DFT results

Calculations on a Si-on-C antisite defect (SiC) in 4H-carborundum (P6$_3$mc) (4H polytype, charge +1, spin 1/2, on the quasi-cubic site of C, about C1 symmetry, nucleus: Si with 3 C at 1.87 to 1.88 Å and 1 Si at 2.16 Å, 2.16 Å from the atom with the most spin) with r2SCAN on HSE06 geometries yield a net spin on the atom (in its Voronoi cell) of 0.000 electrons.
With PBEsol on HSE06 geometries, we obtain for Tc at an interstitial site (Tc$_{i}$) in c-elemental silicon (charge 0, spin 1/2, about D2d symmetry, nucleus: Si with 4 Si at 2.36 Å, 5.93 Å from the atom with the most spin, mean of 8 alike) (remark: not a gapped ground state in this method; sensitive to the k-mesh) a net spin on the atom (in its Voronoi cell) of 0.007 electrons.
With PBEsol on HSE06 geometries, we obtain for Si-site Ga (GaSi) in α-quartz silicon(IV) oxide (P3$_2$21) (charge 0, spin 1/2, about C1 symmetry, nucleus: Si with 4 O at 1.59 to 1.69 Å, 1.69 Å from the atom with the most spin) (remark: HSE06, which gave the structure, may spread the hole too far) a net spin on the atom (in its Voronoi cell) of -0.007 electrons.
With PBEsol on HSE06 geometries, we obtain for a pair made of Hf-site Al and O-site F (AlHf–FO) in monoclinic hafnium(IV) oxide (charge +1, spin 1/2, on the O site with 3 Hf at a mean 2.08 Å, about C1 symmetry, nucleus: F with 2 Hf at 2.21 Å and 1 Al at 2.35 Å, part of the defect, 2.63 Å from the atom with the most spin) (remark: a lower, rearranged state exists) a net spin on the atom (in its Voronoi cell) of 0.003 electrons.